Calculated properties

DFT-PBE predicts that WN2 (P-6m2) (under uniaxial strain of +2% in the [1-100] direction) has an energy difference ΔE with respect to the unstrained lattice of 5.951 meV atom⁻¹ and a uniaxial stress (tension positive) of 9.710 GPa.
PET-OMAD-S (machine-learned potential) gives MoTiNa2O6 (R3) ((0001) in-plane biaxial strain of +3%) an energy difference ΔE with respect to the unstrained lattice of 14.26 meV atom⁻¹ and an average in-plane stress (tensile positive) of 6.278 GPa.
EAM (force field) gives Ni5Pt2Fe (P4/mmm) ((001) in-plane biaxial strain of -1.5%) an energy difference ΔE with respect to the unstrained lattice of 3.005 meV atom⁻¹ and an average in-plane stress (tensile positive) of -2.887 GPa.
DFT (LDA) predicts that AlInO3 (R3) (+2.25% equibiaxial strain in (0001), other strain components zero) has an energy difference ΔE with respect to the unstrained lattice of 16.46 meV atom⁻¹ and an average in-plane stress (tensile positive) of 10.50 GPa.
MACE-MPA-0 (machine-learned potential) gives β-WB (+1.5% uniaxial deformation along [001], cell otherwise fixed) an energy difference ΔE with respect to the unstrained lattice of 4.562 meV atom⁻¹ and a uniaxial stress (tension positive) of 9.148 GPa.
PET-OMat-S (machine-learned potential) predicts that NiPd2CoFe2 (Amm2) (under uniaxial strain of +3% in the [010] direction) has an energy difference ΔE with respect to the unstrained lattice of 3.632 meV atom⁻¹ and a uniaxial stress (tension positive) of 3.098 GPa.
GFN1-xTB (tight binding) gives Si5Ge3Sn2 (R3m) (+1.5% biaxial strain in the (0001) plane, other dimensions held) an energy difference ΔE with respect to the unstrained lattice of 4.793 meV atom⁻¹ and an average in-plane stress (tensile positive) of 2.029 GPa.
PET-OMat-S (machine-learned potential) gives RuSrO3 (Pnma) ((100) in-plane biaxial strain of +1.2%) an energy difference ΔE with respect to the unstrained lattice of 2.956 meV atom⁻¹ and an average in-plane stress (tensile positive) of 3.149 GPa.